Calculated properties

compound; system; functional; result
otherwise H-covered Si(001)-2×1 with rebonded SB steps; reaction AsCl3(g) → AsCl2* + Cl* (dissociative adsorption) at two neighbouring rebonded atoms at a step's foot (bare Si and bare Si), 4.73 nm² cell; r2SCAN+rVV10; "change in the pre-reaction adsorption energy on including ZPE 0.02 eV; zero-point vibrational contribution to the energy of reaction, with the separated reactants as the zero of energy and the product as the final state 0.04 eV"
low-cristobalite SiO2(101) with 4.9 single silanol groups per square nanometre; reaction O-H* + Mo(NtBu)2(NMe2)2 → O-Mo(NtBu)2(NMe2)* + HNMe2 (first ligand exchange), surface supercell of 1.63 nm²; r2SCAN+rVV10; "change in the pre-reaction adsorption energy on including ZPE 0.02 eV; zero-point correction to ΔE_rxn, from the separated reactants to the separated products 0.00 eV"